| Formula | Symmetry | Theory | Remark | Result |
|---|---|---|---|---|
| BaRuTeO₆ | #149 | DFT-r2SCAN | without scattering by spins | phononic thermal conductivity κ_ph parallel to the crystallographic a axis at 300 K from the BTE at the r2SCAN level 6.45 W/m·K; lattice thermal conductivity along the b axis at 300 K (BTE, r2SCAN) 6.45 W/m·K; lattice thermal conductivity along the c axis at 300 K (BTE, r2SCAN) 3.26 W/m·K; κ_L (avg., isotopically pure, 300 K, r2SCAN-BTE) 5.44 W/m·K; LTC in the direction of easiest heat flow at 300 K from the phonon Boltzmann equation at the r2SCAN level 6.45 W/m·K |
| ZnCN2 | I-42d | DFT-r2SCAN | - | phononic thermal conductivity κ_ph parallel to the crystallographic a axis at 300 K from the BTE at the r2SCAN level 5.95 W/m·K; lattice thermal conductivity along the b axis at 300 K (BTE, r2SCAN) 5.95 W/m·K; lattice thermal conductivity along the c axis at 300 K (BTE, r2SCAN) 7.11 W/m·K; thermal-conductivity-weighted median phonon mean free path at 300 K from r2SCAN BTE calculations 46.1 nm; κ_L (avg., isotopically pure, 300 K, r2SCAN-BTE) 6.42 W/m·K; r2SCAN BTE 4ph share of heat-carrying phonon scattering at T = 300 K 31.0 % |
| AgZnInSe₃ | #8 | DFT-r2SCAN | - | phononic thermal conductivity κ_ph parallel to the crystallographic a axis at 300 K from the BTE at the r2SCAN level 1.63 W/m·K; lattice thermal conductivity along the b axis at 300 K (BTE, r2SCAN) 2.06 W/m·K; lattice thermal conductivity along the c axis at 300 K (BTE, r2SCAN) 1.62 W/m·K; thermal-conductivity-weighted median phonon mean free path at 300 K from r2SCAN BTE calculations 52.9 nm; κ_L (avg., isotopically pure, 300 K, r2SCAN-BTE) 1.80 W/m·K; r2SCAN BTE 4ph share of heat-carrying phonon scattering at T = 300 K 31.0 % |
| SrV₂O₆ | #60 | DFT-r2SCAN | - | phononic thermal conductivity κ_ph parallel to the crystallographic a axis at 300 K from the BTE at the r2SCAN level 2.57 W/m·K; lattice thermal conductivity along the b axis at 300 K (BTE, r2SCAN) 1.77 W/m·K; lattice thermal conductivity along the c axis at 300 K (BTE, r2SCAN) 3.93 W/m·K; thermal-conductivity-weighted median phonon mean free path at 300 K from r2SCAN BTE calculations 10.7 nm; κ_L (avg., isotopically pure, 300 K, r2SCAN-BTE) 2.78 W/m·K; r2SCAN BTE 4ph share of heat-carrying phonon scattering at T = 300 K 8.0 % |